PdHf₂H₂ (space group I4/mmm) by r2SCAN -> electron occupation of the 5d subshell per hafnium atom 3.0, occupied Hf 5d band centre relative to EF -3.09 eV, electron occupation of the 4d subshell per palladium atom 9.1, occupied Pd 4d band centre relative to EF -4.08 eV, electron occupation of the 1s subshell per hydrogen atom 1.1, occupied H 1s band centre relative to EF -6.85 eV
Ba2SbSe3 (space group Immm) by r2SCAN+rVV10 -> occupied Se 4p band centre relative to EF -2.37 eV